cubic InNaCs2H6 in Fm-3m
functional: r2SCAN+D3(BJ)-ATM
computed smallest direct gap: 2.212 eV

cubic ZnNaCs2F6 in Fm-3m, under 8 GPa
functional: OFR2
volume: 14 Å³/atom

triclinic GaAg2BSSe3 in P1
functional: r2SCAN
computed smallest direct gap: 1.625 eV

In2Ga2P3As in Cmm2
functional: PBEsol
transverse speed of sound in a polycrystal: 2.837 km/s
elastic Debye temperature: 329.2 K

hexagonal SnCuLa3Se7 in P63, (0001) plane strained biaxially by -2.4%
functional: r2SCAN
lattice constant a: 10.51 Å
lattice constant c: 6.668 Å
density: 5.994 g/cm³
mean distance to the nearest neighbour: 2.574 Å
shortest distance from Sn to its first shell of neighbours: 2.521 Å
longest distance from Sn to its first shell of neighbours: 2.537 Å
experiment: unstrained SnCuLa3Se7 (hexagonal, P63): a = 10.721, c = 6.277 Å, density = 6.1208 g/cm³ (calculated from X-ray cell)

FeVO4 in F222
functional: r2SCAN+rVV10
magnetic moment: 0.0 μB/atom

orthorhombic Ga2VTa in Amm2, (001) plane strained biaxially by -0.8%
functional: rev-vdW-DF2
volume: 15 Å³/atom

hexagonal Co5W in P-62m, cell parameters taken from CuCo5
functional: PBEsol
density of states within about 0.2 eV of the Fermi level: 1.058 states/eV per atom
spin polarisation near the Fermi level: -20.29 %
largest spin moment on one atom: 0.795 μB